francium potassium bromide (FrKBr$_{2}$) (R$\bar{3}$m, rhombohedral), on the lattice of FrKI2 by HSE06 → mean nearest-neighbor separation 3.719 angstrom, average Br-site bond length (6 nearest neighbors) 3.778 angstrom
Pb$_{6}$S$_{3}$SeTe$_{2}$ (C2/m, monoclinic), +3.6% shear strain between [010] and [100] by HSE06 → mean nearest-neighbor separation 2.995 angstrom, shortest Te nearest-neighbour distance 3.157 angstrom, longest Te–neighbour distance in the first coordination sphere 3.281 angstrom
Ag-Ti compound AgTi$_{4}$ (I4/mmm, tetragonal), +4.5% shear strain between [100] and [001] by r²SCAN → mean nearest-neighbor separation 2.812 angstrom, shortest Ti nearest-neighbour distance 2.799 angstrom, longest Ti–neighbour distance in the first coordination sphere 2.997 angstrom
CdI2-type vanadium ditelluride, -4.5% biaxial strain in the (0001) plane, other dimensions held by r2SCAN+D3(BJ) → mean nearest-neighbor separation 2.667 angstrom, shortest Te nearest-neighbour distance 2.667 angstrom, longest Te–neighbour distance in the first coordination sphere 2.667 angstrom
MgLa$_{2}$SiO$_{6}$ (I4/m, tetragonal), +2.4% biaxial strain in the (001) plane, other dimensions held by r²SCAN → mean nearest-neighbor separation 1.981 angstrom, shortest Si nearest-neighbour distance 1.787 angstrom, longest Si–neighbour distance in the first coordination sphere 1.831 angstrom
Hf6NiSb2 (P-62m), on the lattice of Hf6NiGa2 by r²SCAN → mean nearest-neighbor separation 2.731 angstrom, average Sb-site bond length (9 nearest neighbors) 2.919 angstrom
K$_{3}$NaN$_{4}$Br$_{2}$ (Cm, monoclinic), on the lattice of K3NaN4Cl2 by r²SCAN → mean nearest-neighbor separation 2.104 angstrom, average Br-site bond length (6 nearest neighbors) 3.085 angstrom
In$_{5}$AlAs$_{3}$Bi$_{3}$ (P3m1, trigonal), -3% uniaxial strain along [11-20], other dimensions held by r²SCAN → mean nearest-neighbor separation 2.649 angstrom, shortest In nearest-neighbour distance 2.626 angstrom, longest In–neighbour distance in the first coordination sphere 2.899 angstrom